Computed values

1. rutile tin(IV) oxide [P4_2/mnm, tetragonal], missing O atom, charge +1, spin 1/2, about C2v symmetry, nucleus: Sn with 6 O at 2.05 to 2.08 Å, 3.78 Å from the atom with the most spin, mean of 2 alike: DD-PBE0 on HSE06 geometries (remark: the isotropic part lacks core polarization) isotropic ¹¹⁹Sn hyperfine coupling a -173 MHz, axial ¹¹⁹Sn hyperfine coupling b (A∥ = a + 2b) -0.16 MHz